DFT results

At the one-shot HSE06 on r2SCAN+rVV10 orbitals and geometries level, a self-supporting (001)-cut sheet of tetragonal anatase (I41/amd) TiO2 made up of 8 layers of cations (clean surface) (remark: not checked against measurements; these methods wrongly put other TiO2 phases below rutile) shows an energy relative to the bulk rutile (P42/mnm) phase of 150.5 meV per cation and an energy of the crystal that it was cut from relative to the bulk rutile (P42/mnm) phase of -90.5 meV per cation.